formula  space group  theory  lowest optical phonon at the zone centre (negative if imaginary) [cm⁻¹]
ZrCuGe  P4/nmm  PBEsol  102.6
TaMo6  R-3m, rhombohedral  PET-MAD-S 1.6 (machine-learned potential)  129.1
V5Mn6Ge  Cmmm, orthorhombic  PBEsol  170.1
Co2PtNi8  C2/m, monoclinic  EAM (force field)  105.8
Pd4Ag3Ga  I4/mmm, tetragonal  MACE-MPA-0 (machine-learned potential)  81.23
Hf2ZrNbN4  P-6m2  PET-MAD-S 1.6 (machine-learned potential)  91.39
BaAgSn  P4/nmm, tetragonal  SevenNet-l3i5 (machine-learned potential)  29.21
MgMoF6  C2/m, monoclinic  rVV10  -73.45
Co2AlSi  Fm-3m  PET-OMat-S (machine-learned potential)  213.8
Ti2Zn5Si  Pbam, orthorhombic  PBEsol  85.34
MnAuAg  I4mm  PBEsol  133.2
Au5Zn4Al  P4/mmm  PBEsol  34.12